First-principles data

formula & symmetry & functional & vibrational free energy at 50 K [meV atom⁻¹] & vibrational free energy at 100 K [meV atom⁻¹] & vibrational free energy at 200 K [meV atom⁻¹] & vibrational free energy at 298 K [meV atom⁻¹] & vibrational free energy at 600 K [meV atom⁻¹] & vibrational free energy at 1000 K [meV atom⁻¹] \\
\hline
MgAl2Si2 & P-3m1 & DFT-r2SCAN & 45 & 43 & 31 & 9 & -98 & -297 \\
Ba2Zr6BCl17 & I4/m & r2SCAN+rVV10 & 35 & 31 & 13 & -16 & -147 & -379 \\
monoclinic silicon pyrophosphate & - & DFT-r2SCAN & 110 & 109 & 105 & 96 & 40 & -83 \\
AgTiF5 & C2/c & DFT-r2SCAN & 47 & 42 & 24 & -3 & -126 & -345 \\
Ba3GaS4Br & Pnma & r2SCAN+rVV10 & 27 & 22 & -2 & -37 & -186 & -444 \\
Mg2CdO3 & Cc & DFT-r2SCAN & 66 & 64 & 55 & 39 & -46 & -216 \\
YGaIrO6 & P-31c & DFT-r2SCAN & 68 & 66 & 58 & 42 & -43 & -210 \\
Na5Hf2F13 & C2/m & DFT-r2SCAN & 47 & 45 & 32 & 9 & -99 & -300 \\
hexagonal cadmium hydroxide & - & r2SCAN+rVV10 & 151 & 149 & 140 & 125 & 46 & -106 \\
BiCuSnS4 & Imma & DFT-r2SCAN & 31 & 26 & 6 & -25 & -163 & -405 \\
matlockite-type bismuth oxybromide & - & r2SCAN+rVV10 & 35 & 30 & 8 & -23 & -162 & -404 \\
LaMgCuP2 & P3m1 & DFT-r2SCAN & 36 & 33 & 15 & -12 & -138 & -364 \\
CuScOSe & P4/nmm & DFT-r2SCAN & 43 & 39 & 22 & -4 & -126 & -344 \\
CdZnS2 & I-42d & DFT-r2SCAN & 35 & 31 & 12 & -17 & -148 & -381 \\
Ag2GaBO4 & I-4 & DFT-r2SCAN & 72 & 69 & 56 & 35 & -62 & -244 \\
CdZn2S3 & Cc & DFT-r2SCAN & 36 & 32 & 15 & -13 & -141 & -369 \\